When PdSi (Pnma) is measured, the formation enthalpy is -57.8 kJ/mol. Within PBE, palladium monosilicide (space group Pm-3m) is found to have a formation energy per atom of -0.25 eV atom⁻¹.

Within LDA, SnHfS4 (space group I-4) is found to have a calculated bandgap of 1.37 eV.

Within rigid-ion Morse (force field), ordered Mg0.5Zn0.5O (space group Pmc21) is found to have a softest optical mode frequency at q = 0 (negative if unstable) of 96.32 cm^-1.

ordered PbHf0.5Ti0.5O3 (space group Pmm2) (+1.5% strain along the [010] axis, no transverse cell relaxation) was studied in MACE-MPA-0 (machine-learned potential), where its total energy per atom referenced to zero strain equals 2.226 meV/atom and its σ_uniaxial (tensile > 0) equals 3.343 GPa.

ordered Ge0.75Sn0.25O2 (space group P2/m) was studied in PBEsol, where its mean atomic volume equals 10.1 Å³ per atom.

Within PET-OMat-S (machine-learned potential), Sn2RbAsBr2 (space group P-6m2) is found to have a softest optical mode frequency at q = 0 (negative if unstable) of 34.54 cm^-1.

V2N (space group I41/amd) was studied in LDA, where its mean atomic volume equals 10.2 Å³ per atom.

Within PBEsol, YBi2O4Cl (space group P4/mmm) is found to have an orientationally averaged effective hole mass (harmonic average) of 0.903 m0.

Within optB88-vdW, MnCoPtNi5 (space group Pmmm) is found to have a magnetic moment per atom of 1.02 μB/atom.

GaIn2K (space group F-43m) was studied in PBEsol, where its compression modulus equals 30 GPa.

Within MACE-MPA-0 (machine-learned potential), Ni2PtPdO4 (space group C2/m) is found to have a mean atomic volume of 11.2 Å³ per atom.

Within rSCAN, CaMgTi2O6 (space group Imm2) is found to have a calculated smallest valence-to-conduction band gap at the same k-point of 2.767 eV.